First-principles data

TiAgAl3 in P3m1 (on the lattice of TiCuAl3) was studied in r2SCAN meta-GGA, where its average nearest-neighbor distance equals 2.556 Å and its mean bond length between the Ag site and its 11 nearest neighbours equals 2.700 Å.